[DFT (r2SCAN)] CaTe2O5 (#60): heat of formation = -1.73 eV atom⁻¹
[hybrid DFT (HSE06)] AlInAs2 (#115): calculated band gap Eg = 0.83 eV
[DFT (r2SCAN)] Ta3WNi2 (Fmm2), (131) surface, no spin: surface formation energy = 2.90 J/m2
[HSE06, as a correction to r2SCAN+rVV10] K5SbSe4 (#36), (1 3 0) face (remark: a learned potential puts a cut that couldn't be used 0.07 J/m² lower): HSE06-calculated ionization energy (IE) = 4.00 eV, E_vac − E_CBM (HSE06, most stable face) = 2.07 eV
[r2SCAN+rVV10] RhPdIn2 (Fm-3m), (331) surface: electron work function = 4.60 eV
[hybrid DFT (HSE06)] TaNd2LaO7 (#62) (remark: 4f levels left out): calculated Eg (direct) = 5.23 eV
[DFT-PBEsol] In2Pt3Hf3Sb (#44): rigidity modulus = 47 GPa, E = 128 GPa
[DFT (r2SCAN)] nickel(III) oxide (Ni2O3) (#167): Wulff-shape surface energy Σγ_hkl A_hkl/ΣA_hkl = 1.21 J/m2, flatness of the Wulff polyhedron = 1, elongation of the Wulff shape = 1, E_f of a 5 nm nanoparticle = -0.978 eV atom⁻¹